{"formula": "BaWO4 (001) (scheelite structure)/Cu (111) interface", "xc": "r2SCAN+rVV10", "remark": "this method failed a lab check: a work of adhesion's change between two substrates", "separation work [J m⁻²]": 0.58, "adhesion work (no more than twice the surface energy of the metal) [J m⁻²]": 0.58, "contact angle [°]": 133}
{"formula": "Ta2B (101) (CuAl2 structure)/W (110) interface", "xc": "r2SCAN+rVV10", "separation work [J m⁻²]": 5.13, "adhesion work (no more than twice the surface energy of the metal) [J m⁻²]": 5.13, "contact angle [°]": 72, "interface distance d_int [angstrom]": 1.88}
{"formula": "orthorhombic SrSnO3 (001)/half-Heusler YPtSb (110) stack", "xc": "r2SCAN+rVV10", "ideal work of separation (W_sep) [J m⁻²]": 2.04, "shortest nearest-neighbour distance across the interface [angstrom]": 2.05, "interface dipole potential step ΔV [eV]": 0.58}
{"formula": "double-layer Nb3TeCl7", "xc": "r2SCAN+rVV10", "work of adhesion (Wad) [J m⁻²]": 0.231, "shear stiffness [GPa/nm]": 13.5, "vertical separation Δz from the lower layer's top atom to the upper layer's bottom atom [angstrom]": 2.937}
{"formula": "Na(110) on PtSi(210) (MnP structure)", "xc": "r2SCAN+rVV10", "separation work [J m⁻²]": 1.71, "adhesion work (no more than twice the surface energy of the metal) [J m⁻²]": 0.53, "contact angle [°]": 0, "interface distance d_int [angstrom]": 1.70}
{"formula": "monoclinic B4C (010)/monoclinic As2Te3 (100) stack", "xc": "r2SCAN+rVV10", "ideal work of separation (W_sep) [J m⁻²]": 1.19, "shortest nearest-neighbour distance across the interface [angstrom]": 2.04, "interface dipole potential step ΔV [eV]": 0.13}
{"formula": "P-62m TaN(10-10) on R-3m B(10-11)", "xc": "r2SCAN+rVV10", "remark": "this method failed a lab check: work of separation", "ideal work of separation (W_sep) [J m⁻²]": 4.69}
{"formula": "monoclinic TaSe3 (001)/β-Mn-type Mo3Al2C (110) stack", "xc": "r2SCAN+rVV10", "ideal work of separation (W_sep) [J m⁻²]": 1.88, "shortest nearest-neighbour distance across the interface [angstrom]": 2.43, "contact potential [eV]": 1.47}
{"formula": "R-3 Zn2SiO4(11-20) on P42/mnm GeO2(100)", "xc": "r2SCAN+rVV10", "ideal work of separation (W_sep) [J m⁻²]": 1.04, "shortest nearest-neighbour distance across the interface [angstrom]": 1.81, "interface dipole potential step ΔV [eV]": -0.02}
{"formula": "Y-terminated YB2 (0001) (aluminium diboride structure)/Be (0001) interface", "xc": "r2SCAN+rVV10", "separation work [J m⁻²]": 3.16, "adhesion work (no more than twice the surface energy of the metal) [J m⁻²]": 3.16, "interface distance d_int [angstrom]": 2.57}
{"formula": "rhombohedral MoB2 (10-14)/hexagonal WC (10-11) stack", "xc": "r2SCAN+rVV10", "ideal work of separation (W_sep) [J m⁻²]": 4.92, "shortest nearest-neighbour distance across the interface [angstrom]": 2.18, "contact potential [eV]": 0.70}
{"formula": "P-4m2 InGaSb2(100) [zincblende (110)] on P-4m2 Ga2AsP(112) [zincblende (110)]", "xc": "r2SCAN+rVV10", "ideal work of separation (W_sep) [J m⁻²]": 0.74, "shortest nearest-neighbour distance across the interface [angstrom]": 2.41, "interface dipole potential step ΔV [eV]": -0.36}